According to optB88-vdW//rev-vdW-DF2, *NH<sub>3</sub> + *O → *NH<sub>2</sub> + *OH on W(110) (remark: the same calculation in rev-vdW-DF2 missed its lab check; a lower minimum lies just before the saddle) has a transition-state energy relative to the separately adsorbed reactants of 0.99 eV. According to RPBE//rev-vdW-DF2, *CH<sub>3</sub>N(CH)CHCN(CH<sub>2</sub>)CH<sub>3</sub> + *O → *CH<sub>3</sub>N(C)CHCN(CH<sub>2</sub>)CH<sub>3</sub> + *OH on Co(0001) (remark: close to its periodic image, so may depend on the cell's size) has a transition-state energy relative to the separately adsorbed reactants of 1.29 eV. At the rev-vdW-DF2 level, the reaction MoCl* + H* → Mo* + HCl* on Si-terminated Mo3Si(110) (remark: this method missed its lab check) shows a transition-state energy relative to the separately adsorbed reactants of 1.81 eV. According to r2SCAN+rVV10//rev-vdW-DF2, *CH<sub>3</sub>C(CH<sub>2</sub>)O + *O → *CH<sub>3</sub>C(CH)O + *OH on Ru(0001) (remark: the same calculation in rev-vdW-DF2 missed its lab check) has a transition-state energy relative to the separately adsorbed reactants of 1.39 eV. At the optB88-vdW//rev-vdW-DF2 level, *N<sub>2</sub>H<sub>4</sub> + *F → *NH<sub>2</sub>NH + *HF on Mo(321) (remark: the same calculation in rev-vdW-DF2 missed its lab check) shows a transition-state energy relative to the separately adsorbed reactants of 1.35 eV. According to rev-vdW-DF2, the reaction H2* + F* → HF* + H* on Mo/Si-terminated tetragonal MoSi2(110) (remark: this method missed its lab check) has a transition-state energy relative to the separately adsorbed reactants of 1.12 eV. At the rev-vdW-DF2 level, the reaction CH2CO* + O* → CHCO* + OH* on Ir(111) (remark: this method missed its lab check) shows a transition-state energy relative to the separately adsorbed reactants of 1.22 eV. At the r2SCAN+rVV10//rev-vdW-DF2 level, the reaction Rh(Cp)* + H* → Rh* + CpH* on Al/Rh-terminated RhAl(110) (remark: the same calculation in rev-vdW-DF2 missed its lab check; the saddle has no imaginary mode on a rigid slab; the saddle is only one stage's, and another may be higher; DFT didn't follow the whole path) shows a transition-state energy relative to the separately adsorbed reactants of 2.04 eV. According to RPBE//rev-vdW-DF2, the Langmuir–Hinshelwood step HI* + O* → OH* + I* on Al-terminated Al<sub>3</sub>Ti(110) has a transition-state energy relative to the separately adsorbed reactants of 0.02 eV. According to RPBE//rev-vdW-DF2, *CHCHCHCHC + *O → *CCHCHCHC + *OH on Rh(111) has a transition-state energy relative to the separately adsorbed reactants of 1.39 eV. According to rev-vdW-DF2, the reaction Ti(N(CH3)2)2Cl* + AlH(CH3)2Cl* → TiH(N(CH3)2)2Cl* + Al(CH3)2Cl* on Al-terminated γ-TiAl(110) (remark: this method missed its lab check; a bond is so stretched that an adsorbate may be little more than its pieces; the barrier may be far too high, as the path may not begin at the reactant's lowest pose) has a transition-state energy relative to the separately adsorbed reactants of 0.84 eV. According to optB88-vdW//rev-vdW-DF2, the reaction HI* + O* → OH* + I* on Si-terminated CoSi2(111) (remark: the same calculation in rev-vdW-DF2 missed its lab check) has a transition-state energy relative to the separately adsorbed reactants of 0.06 eV. At the optB88-vdW//rev-vdW-DF2 level, the surface reaction SiN(CH<sub>3</sub>)<sub>2</sub>* + H* → HN(CH<sub>3</sub>)<sub>2</sub>* + Si* on the Co/Si-terminated CoSi(100) surface (remark: the same calculation in rev-vdW-DF2 missed its lab check; the saddle is only one stage's, and another may be higher; DFT didn't follow the whole path) shows a transition-state energy relative to the separately adsorbed reactants of 0.78 eV. According to optB88-vdW//rev-vdW-DF2, the Langmuir–Hinshelwood reaction between Mo(NH<sub>2</sub>)F<sub>5</sub>* and H* giving Mo(NH<sub>2</sub>)F<sub>4</sub>* and HF* on Mo/N-terminated beta-Mo<sub>2</sub>N(001) (remark: the same calculation in rev-vdW-DF2 missed its lab check) has a transition-state energy relative to the separately adsorbed reactants of 1.14 eV. According to rev-vdW-DF2, the surface reaction Ti(NH)Cl<sub>4</sub>(ads) + H(ads) → Ti(NH)Cl<sub>3</sub>(ads) + HCl(ads) on N/Ti-terminated TiN(100) (remark: this method missed its lab check; only an estimate, as no saddle converged; a reactant or product has no intact minimum) has a transition-state energy relative to the separately adsorbed reactants of 1.42 eV. At the rev-vdW-DF2 level, the reaction Ta(CH<sub>3</sub>)I<sub>4</sub>* + H* → TaI<sub>4</sub>* + CH<sub>4</sub>* on Al-terminated Al<sub>3</sub>Ta(110) (remark: this method missed its lab check) shows a transition-state energy relative to the separately adsorbed reactants of 0.74 eV. At the rev-vdW-DF2 level, *CH<sub>3</sub>NC(CH<sub>3</sub>)N + *O → *CH<sub>3</sub>C(N)NCH<sub>2</sub> + *OH on Cu(111) (remark: this method missed its lab check) shows a transition-state energy relative to the separately adsorbed reactants of 0.76 eV. According to RPBE//rev-vdW-DF2, the reaction TiBr4* + SiCl3* → TiBr3* + SiBrCl3* on Si/Ti-terminated C54-TiSi2(131) (axes a < b < c) (remark: close to its periodic image, so may depend on the cell's size; further bonds break past the saddle) has a transition-state energy relative to the separately adsorbed reactants of 1.36 eV. At the RPBE//rev-vdW-DF2 level, the reaction NH3* + O* → NH2* + OH* on Al-terminated RuAl(100) (remark: a lower minimum lies just before the saddle; the top lies below the separated reactants or products) shows a transition-state energy relative to the separately adsorbed reactants of -0.14 eV. At the rev-vdW-DF2 level, the reaction Ni(dmap)* + H* → Ni* + Hdmap* on Ni-terminated δ-Ni2Si(100) (axes b < a < c) (Hdmap: 1-dimethylamino-2-propanol, dmap: 1-dimethylamino-2-propoxide) (remark: this method missed its lab check; the saddle is only one stage's, and another may be higher; DFT didn't follow the whole path) shows a transition-state energy relative to the separately adsorbed reactants of 1.31 eV.